BeLa3PS4 in P-43m (+3.6% (111) biaxial strain) was studied in PET-OMAD-S (machine-learned potential), where its volume per atom equals 25.6 Å³/atom.

Within PBE, L12 Ni3Pt in Pm-3m is found to have a volume per atom of 12.2 Å³/atom.